Computed values

compound & symmetry & case & method & remark & result \\
\hline
AuPd$_5$ & C2/m, No. 12 & - & r2SCAN+SOC & - & mean density of states in a window of roughly ±0.4 eV centred on E$_F$ 1.497 states/eV per atom \\
AlMg$_3$Sr$_4$ & P4/mmm, No. 123 & neutral $\mathrm{V_{Mg}}$ (14-fold site), calculated in a cell of 32 atoms & HSE06 & - & mean density of states in a window of roughly ±0.4 eV centred on E$_F$ 0.674 states/eV per atom \\
Ga$_3$LaMg$_9$ & P$\bar{1}$, No. 2 & $\mathrm{Pb_{Mg}}$ (12-fold site), 1 of 18 replaced & r2SCAN & - & mean density of states in a window of roughly ±0.4 eV centred on E$_F$ 0.386 states/eV per atom \\
ordered Sn$_{0.6}$Ge$_{0.4}$ & F222, No. 22 & $\mathrm{Si_{Sn}}$ (site 2 of 3), 1 of 18 replaced & r2SCAN & - & mean density of states in a window of roughly ±0.4 eV centred on E$_F$ 0.059 states/eV per atom \\
Cu$_2$Pt$_9$Ta & P4/mmm, No. 123 & $\mathrm{Mo_{Ta}}$, 1 of 4 replaced & HSE12 & - & mean density of states in a window of roughly ±0.4 eV centred on E$_F$ 0.574 states/eV per atom \\
Ni$_5$Mn$_2$Ge & Pbam, No. 55 & - & PBEsol & - & mean density of states in a window of roughly ±0.4 eV centred on E$_F$ 0.604 states/eV per atom; electron spin polarization in an energy window around E$_F$ -15.56 %; max. atomic spin moment m$_s$ 3.318 Bohr magnetons \\
Ni$_2$Pt$_2$CoFe$_3$ & Pmmm, No. 47 & $\mathrm{Cu_{Fe}}$ (next to 4 Fe, 4 Ni and 4 Pt), 1 of 12 replaced & PBEsol & - & mean density of states in a window of roughly ±0.4 eV centred on E$_F$ 0.867 states/eV per atom; electron spin polarization in an energy window around E$_F$ -36.55 %; total spin moment m$_s$ of the cell 45.8 Bohr magnetons; max. atomic spin moment m$_s$ 2.905 Bohr magnetons \\
GaHf$_2$N & R3m, No. 160 & neutral $\mathrm{V_{Ga}}$, calculated in a cell of 28 atoms & PBEsol & - & mean density of states in a window of roughly ±0.4 eV centred on E$_F$ 0.437 states/eV per atom \\
L12 PtFe$_3$ & - & $\mathrm{Zn_{Pt}}$, doped with 11.1% zinc & HSE06 & doubtful: the cell isn't fully relaxed & mean density of states in a window of roughly ±0.4 eV centred on E$_F$ 0.273 states/eV per atom; electron spin polarization in an energy window around E$_F$ -40.72 %; total spin moment m$_s$ of the cell 87.08 Bohr magnetons; max. atomic spin moment m$_s$ 3.296 Bohr magnetons \\
Hf$_4$In$_2$ScN$_7$ & C2/m, No. 12 & $\mathrm{Ge_{In}}$, 1 of 4 replaced & r2SCAN & - & mean density of states in a window of roughly ±0.4 eV centred on E$_F$ 0.168 states/eV per atom \\
Y2AgZn4Al3 & P-4m2 & - & HSE06 & doubtful & mean density of states in a window of roughly ±0.4 eV centred on E$_F$ 0.310 states/eV per atom \\
Fe$_5$Hf & F$\bar{4}$3m, No. 216 & $\mathrm{Ti_{Hf}}$, 1 of 4 replaced & PBEsol & - & mean density of states in a window of roughly ±0.4 eV centred on E$_F$ 0.970 states/eV per atom; electron spin polarization in an energy window around E$_F$ -24.10 %; total spin moment m$_s$ of the cell 39.22 Bohr magnetons; max. atomic spin moment m$_s$ 2.819 Bohr magnetons \\
Fe4RuSi7 & Amm2 & far pair & PBEsol & - & mean density of states in a window of roughly ±0.4 eV centred on E$_F$ 0.624 states/eV per atom; pair interaction energy E$_{int}$ (negative values indicate attraction) 0.274 eV \\
MoHf$_4$Ge$_3$ & C2/c, No. 15 & - & r2SCAN+SOC & - & mean density of states in a window of roughly ±0.4 eV centred on E$_F$ 0.494 states/eV per atom \\
Ru$_2$VSi & P4$_2$/mmc, No. 131 & - & r2SCAN & - & mean density of states in a window of roughly ±0.4 eV centred on E$_F$ 0.501 states/eV per atom; electron spin polarization in an energy window around E$_F$ 55.02 %; max. atomic spin moment m$_s$ 1.175 Bohr magnetons \\
VTaHfC$_2$ & R3m, No. 160 & $\mathrm{Si_{C}}$ (next to 3 Ta and 3 V), 1 of 14 replaced & PBEsol & - & mean density of states in a window of roughly ±0.4 eV centred on E$_F$ 0.494 states/eV per atom \\
ε-tantalum nitride & P$\bar{6}$2m, No. 189 & $\mathrm{Ag_{Ta}}$ (3-fold site), doped with 5.56% silver & r2SCAN & - & mean density of states in a window of roughly ±0.4 eV centred on E$_F$ 0.194 states/eV per atom \\
La12InSn3 & P4/mmm & As substituting for Sn (site 1 of 2), 1 in 6 & vdW-DF2 & - & mean density of states in a window of roughly ±0.4 eV centred on E$_F$ 1.284 states/eV per atom \\
Sc3Pd2Ni & P4/mmm & - & TM & - & mean density of states in a window of roughly ±0.4 eV centred on E$_F$ 0.697 states/eV per atom \\
Zn$_4$AuSr$_2$Ge$_3$ & C222, No. 21 & $\mathrm{K_{Sr}}$, 1 of 6 replaced & HSE06 & - & mean density of states in a window of roughly ±0.4 eV centred on E$_F$ 0.252 states/eV per atom \\
Pd$_3$Au$_4$Fe$_2$ & C2/m, No. 12 & - & r2SCAN & - & mean density of states in a window of roughly ±0.4 eV centred on E$_F$ 0.591 states/eV per atom; electron spin polarization in an energy window around E$_F$ -51.93 %; max. atomic spin moment m$_s$ 3.499 Bohr magnetons \\
L12 Pd$_3$Y & Pm$\bar{3}$m, No. 221 & neutral $\mathrm{V_{Y}}$, calculated in a cell of 32 atoms & r2SCAN+D3(BJ)-ATM & - & mean density of states in a window of roughly ±0.4 eV centred on E$_F$ 0.686 states/eV per atom \\
Au$_6$La$_5$Sr & Cmmm, No. 65 & - & HSE06 & - & mean density of states in a window of roughly ±0.4 eV centred on E$_F$ 0.636 states/eV per atom \\
Nb$_7$HfC$_6$Si$_2$ & P3m1, No. 156 & $\mathrm{W_{Nb}}$ (site 5 of 7), doped with 3.57% tungsten & HISS & doubtful: a reported test of magnetic order or of stability may not show what is said of it & mean density of states in a window of roughly ±0.4 eV centred on E$_F$ 0.296 states/eV per atom \\
Sn$_2$Ga$_3$NiY$_3$ & P31m, No. 157 & neutral $\mathrm{Ga_{Sn}}$, calculated in a cell of 27 atoms & PBEsol & - & mean density of states in a window of roughly ±0.4 eV centred on E$_F$ 0.463 states/eV per atom \\
A15 Nb$_3$Te & - & $\mathrm{Sc_{Nb}}$, 1 of 24 replaced & HSE06 & - & mean density of states in a window of roughly ±0.4 eV centred on E$_F$ 0.383 states/eV per atom \\
GaV$_2$C & P6$_3$/mmc, No. 194 & $\mathrm{Fe_{Ga}}$, 1 of 8 replaced & PBEsol & - & mean density of states in a window of roughly ±0.4 eV centred on E$_F$ 0.559 states/eV per atom; electron spin polarization in an energy window around E$_F$ -0.10 %; total spin moment m$_s$ of the cell 2.05 Bohr magnetons; max. atomic spin moment m$_s$ 2.487 Bohr magnetons \\
Al$_4$Cu$_3$AgTi$_4$ & Amm2, No. 38 & neutral $\mathrm{V_{Al}}$ (next to 1 Ag, 2 Al, 3 Cu and 6 Ti), calculated in a cell of 36 atoms & PBEsol & - & mean density of states in a window of roughly ±0.4 eV centred on E$_F$ 0.862 states/eV per atom; electron spin polarization in an energy window around E$_F$ -0.15 %; max. atomic spin moment m$_s$ 0.945 Bohr magnetons \\
InZn$_2$Sc$_3$ & P4/mmm, No. 123 & $\mathrm{W_{Sc}}$ (8-fold site), 1 of 12 replaced & HSE06 & - & mean density of states in a window of roughly ±0.4 eV centred on E$_F$ 0.442 states/eV per atom \\
ordered Ti$_3$Te$_{0.5}$Se$_{0.5}$ & Pm$\bar{3}$, No. 200 & - & MS2 & - & mean density of states in a window of roughly ±0.4 eV centred on E$_F$ 1.280 states/eV per atom \\
MAX-phase InZr$_2$N & - & - & BEEF-vdW & - & mean density of states in a window of roughly ±0.4 eV centred on E$_F$ 0.412 states/eV per atom \\
Ru$_3$TaBa$_4$O$_{12}$ & R$\bar{3}$m, No. 166 & neutral $\mathrm{V_{Ba}}$ (site 1 of 2), calculated in a cell of 40 atoms & r2SCAN & - & mean density of states in a window of roughly ±0.4 eV centred on E$_F$ 0.283 states/eV per atom; electron spin polarization in an energy window around E$_F$ -58.09 %; total spin moment m$_s$ of the cell 8 Bohr magnetons; max. atomic spin moment m$_s$ 1.424 Bohr magnetons \\